PET-MAD-S 1.6 (machine-learned potential) run on Sr2MgSb2 in Cmc2_1, no. 36, ε_[001] = -0.8%, uniaxial finished: volume = 34 Å³ per atom
LDA run on ordered Cs0.5Rb0.5O in C222_1, no. 20 finished: electron effective mass = 1.01 electron masses